Calculated properties

rock-salt AlP (Fm-3m)
functional: GGA-PBEsol
lattice parameter a: 5.035 Å
density: 3.016 g/cc
mean NN distance: 2.517 Å
mean bond length at the P site for 6-fold coordination: 2.517 Å
experimental value: AlP (F-43m): density 2.42 g/cm³

hexagonal CoCuSn (P63/mmc, hexagonal)
functional: GGA-PBEsol
lattice parameter a: 4.239 Å
unit-cell parameter c: 5.343 Å
density: 9.633 g/cc
mean NN distance: 2.522 Å
shortest interatomic distance: 2.447 Å

hexagonal TiMoN2 (P-6, hexagonal)
functional: GGA-PBEsol
lattice parameter a: 5.044 Å
unit-cell parameter c: 5.618 Å
density: 6.916 g/cc
mean NN distance: 1.998 Å
mean bond length at the Mo site for 6-fold coordination: 2.102 Å

trigonal AlGaN2 (P3m1, trigonal), Si_{Al} (site 3 of 3), 1 in 12
functional: GGA-PBEsol
lattice parameter a: 3.148 Å
unit-cell parameter c: 15.31 Å
mean dopant-site bond length (CN = 4): 1.800 Å
lattice volume change on a per-atom basis: 0.245 %

orthorhombic Ni8SnGeSi6 (Amm2, orthorhombic)
functional: r2SCAN meta-GGA
remark: doubtful: the k-mesh, or the interpolation on it, may be too coarse
lattice parameter a: 6.194 Å
b lattice parameter: 6.629 Å

Li3As (P6/mmm)
functional: GGA-PBE
lattice parameter a: 4.534 Å
unit-cell parameter c: 4.930 Å

monoclinic GeSi2N4 (Pm, monoclinic)
functional: r2SCAN meta-GGA
lattice parameter a: 7.742 Å
b lattice parameter: 2.963 Å
unit-cell parameter c: 7.754 Å

trigonal Zr3CN2 (P-3m1, trigonal), Cl_{N}, 1 in 8
functional: GGA-PBEsol
lattice parameter a: 3.293 Å
unit-cell parameter c: 8.031 Å
mean dopant-site bond length (CN = 6): 2.512 Å
lattice volume change on a per-atom basis: 3.701 %